[transition-state theory on ωB97M-V//r2SCAN+rVV10] a-SiO2 with an OH site density of 4.1 sites/nm², reaction O-H* + HfCp(NMe2)3 → O-Hf(C5H5)(NMe2)2* + HNMe2 (HfCp(NMe2)3 = (cyclopentadienyl)tris(dimethylamido)hafnium) at a full inhibitor layer of 1,2,4-triazole (bound by triazole + OH* → C2H2N3* + H2O; 3.4 per nm²), 10 Pa gas pressure, 1.45 nm² cell (remark: not checked against measurements; from a constrained structure, not a true saddle; one patch of a glass that a learned potential made; the slab has a lower form; with estimated vibrations): log10[k(250 °C)/s⁻¹] for the adsorbed precursor state reacting = -7.5
[transition-state theory on HSE06-D3(BJ)//r2SCAN+rVV10] amorphous Al2O3 with 7.2 OH per nm², reaction pyrrole → NC4H4* + H* (by N-H scission), 1.11 nm² cell, gas at 10 Pa (remark: r2SCAN+rVV10 missed its lab check on sticking probabilities; includes a surface proton's move; one patch of a glass that a learned potential made; the slab has a lower form; with estimated vibrations): log10[k(250 °C)/s⁻¹] for the adsorbed precursor state reacting = -1.5
[transition-state theory on HSE06-D3(BJ)//r2SCAN+rVV10] amorphous Si3N4 surface with 4.3 NH2 nm⁻² and 4.3 NH nm⁻², reaction N-H* + SiH2(NEt2)2 → N-SiH(NEt2)2* + H2 (SiH2(NEt2)2 = bis(diethylamino)silane), 10 Pa gas pressure, 2.33 nm² cell (remark: r2SCAN+rVV10 missed its lab check on sticking probabilities; its edge-sharing tetrahedra may be unusually reactive; one patch of a glass that a learned potential made; the slab has a lower form; with estimated vibrations): log10[k(250 °C)/s⁻¹] for the adsorbed precursor state reacting = -0.3
[transition-state theory on rev-vdW-DF2//r2SCAN+rVV10] bare tungsten(110), reaction Mo(NMe2)4 → Mo(NMe2)3* + NMe2* (Mo(NMe2)4 = tetrakis(dimethylamido)molybdenum) at a full inhibitor layer of acetic acid (bound by AcOH → C2H3O2* + ½ H2; 7.4 per nm²), 10 Pa gas pressure, 1.48 nm² cell (remark: not checked against measurements; from a constrained structure, not a true saddle; the inhibitors move aside, over an unknown barrier; with estimated vibrations): log10[k(250 °C)/s⁻¹] for the adsorbed precursor state reacting = -69.1
[transition-state theory on optB88-vdW//r2SCAN+rVV10] bare ruthenium(0001), reaction CoCp(CO)2 → Co(C5H5)(CO)* + CO* (CoCp(CO)2 = dicarbonyl(cyclopentadienyl)cobalt) at a full inhibitor layer of butanethiol (bound by BuSH → C4H9S* + ½ H2; 5.7 per nm²), less one molecule per cell,, 10 Pa gas pressure, 1.57 nm² cell (remark: not checked against measurements; from a constrained structure, not a true saddle; its electronic state is in doubt; the inhibitors move aside, over an unknown barrier; the top may be a constrained point on the way into the layer; with estimated vibrations): log10[k(250 °C)/s⁻¹] for the adsorbed precursor state reacting = -0.9
[transition-state theory on rev-vdW-DF2//r2SCAN+rVV10] amorphous HfO2 with 6.7 OH per nm², reaction Si(nBu)(OH)3 → Si(nBu)(OH)2* + OH* (Si(nBu)(OH)3 = butyltrihydroxysilane), 1.19 nm² cell, gas at 10 Pa (remark: this method missed its lab check on sticking probabilities; one patch of a glass that a learned potential made; other bonds change too; with estimated vibrations): log10[k(250 °C)/s⁻¹] for the adsorbed precursor state reacting = 5.9
[transition-state theory on optB88-vdW//r2SCAN+rVV10] a-TiO2 with an OH site density of 4.1 sites/nm², reaction MoOF4 → MoOF3* + F*, 10 Pa gas pressure, 1.46 nm² cell (remark: r2SCAN+rVV10 missed its lab check on sticking probabilities; a lower path may exist; one patch of a glass that a learned potential made; with estimated vibrations): log10[k(250 °C)/s⁻¹] for the adsorbed precursor state reacting = 7.1